- rutile GeO2 [P42/mnm], W on Ge's site: DFT (r2SCAN) (remark: this charge state isn't settled) shortest W–O separation, defect charge +2 1.90 Å, Δr(W) from the lattice site, q = +2 0.00 Å, shortest W–O separation, defect charge +1 1.93 Å, Δr(W) from the lattice site, q = +1 0.00 Å